DFT results

PET-MAD-S 1.6+D3(BJ) (machine-learned potential) gives Bi4Sb2S3 [P-3m1] a VRH shear modulus G of 23.44 GPa, a VRH-averaged elastic modulus E of 60.65 GPa, a c$_{11}$ of 96.09 GPa, a c$_{12}$ of 37.74 GPa, a c$_{13}$ of 35.95 GPa and a c$_{33}$ of 52.06 GPa.